Within r2SCAN meta-GGA, IrAl4 in C2/m is found to have an E_f of -0.5 eV atom⁻¹.

Within r2SCAN meta-GGA, NaAuO2 in C2/m is found to have an E_f of -0.9 eV atom⁻¹.